Computed values

Formula & System & Functional & Remark & Solute binding energy relative to a substitutional site in bulk Mo, negative if bound [eV] \\
\hline
Re at the Σ17 (530)[001] symmetric tilt boundary in bcc Mo & solute on the most highly compressed Mo site, 0.87 nm² of boundary per solute atom & r2SCAN & this method missed its lab check & -0.25 \\